Computed values

According to r2SCAN+rVV10 shifted to the HSE06 gap, RaGdCl5 (space group C2/c) has a refractive index extrapolated to infinite wavelength of 1.82, an electronic dielectric constant of 3.30, a 589 nm refractive index of 1.84, an optical anisotropy Δn in the long-wavelength limit of 0.029, a birefringence at 589 nm of 0.030 and a reciprocal dispersive power of 50.
At the r2SCAN level, ScRhIr2B (space group P4/mmm) shows a 3d-projected electron count per Sc site in the occupied bands of 1.7, a centre of gravity of the occupied Sc 3d states with respect to the Fermi energy of -2.86 eV, a 4d-projected electron count per Rh site in the occupied bands of 8.2, a centre of gravity of the occupied Rh 4d states with respect to the Fermi energy of -3.06 eV, a 5d-projected electron count per Ir site in the occupied bands of 7.9 and a centre of gravity of the occupied Ir 5d states with respect to the Fermi energy of -3.32 eV.